When CaMgPH [R-3m] (+1% (0001) biaxial strain) is calculated with PBEsol, the hole eff. mass (directional harmonic avg.) is 0.365 m_0, the elastic strain energy is 1.357 meV per atom and the average in-plane stress (tensile positive) is 1.260 GPa.
When PtNi6Ge [P-6m2] (spins alternating (0001) planes) is calculated with rMS-RPBEl, the electronic DOS in a window of about ±0.2 eV centered on the Fermi energy is 1.214 states/eV per atom, the degree of spin polarisation around E_F is -56.25 % and the largest single-site spin moment (m_max) is 0.480 μB.
When IrPd2AgO6 (iridium palladium silver oxide) [R3] (constrained to the IrNi2AgO6 lattice) is calculated with r2SCAN, the electronic DOS in a window of about ±0.2 eV centered on the Fermi energy is 0.498 states/eV per atom.
When ordered Cd0.2Zn0.8Se0.8Te0.2 [R3m] (+2% (0001) biaxial strain) is calculated with HSE06, the mean atomic volume is 26.0 Å^3/atom.